First-principles data

Q: What does HSE06 + transition-state theory with r2SCAN prefactors give for interstitial hydrogen in amorphous indium gallium zinc oxide (In:Ga:Zn = 4:1:1) (174-atom sample no. 7) (remark: a learned potential made the glass; the activation energy is too high, to judge by measurements; corrected for the glass's own relaxation)?
A: The base-10 logarithm of the defect diffusivity in cm²/s at 100 °C in the +1 charge state is -15.5, the base-10 logarithm of the defect diffusivity in cm²/s at 200 °C in the +1 charge state is -12.5, the base-10 logarithm of the defect diffusivity in cm²/s at 300 °C in the +1 charge state is -10.5 and the base-10 logarithm of the defect diffusivity in cm²/s at 400 °C in the +1 charge state is -9.2.